bare InAs(110), etch step CF3I(g) → CF3 (on 1 In) + I (on 1 As) (CF3I breaking its C-I bond), 1.57 nm² cell by r2SCAN+rVV10 => atomic charge of the reacting C atom at the transition state from Bader analysis 1.58 e, atomic charge of the reacting I atom at the transition state from Bader analysis -0.10 e
clean (111) surface of Pt, reaction Pt(MeCp)Me3 → Pt(MeCp)Me2* + Me* (dissociative adsorption), 1.07 nm² simulation cell by r2SCAN+rVV10 (remark: crowded by its periodic images; its electronic state is in doubt) => Bader partial charge of the reacting carbon atom at the transition state -0.20 e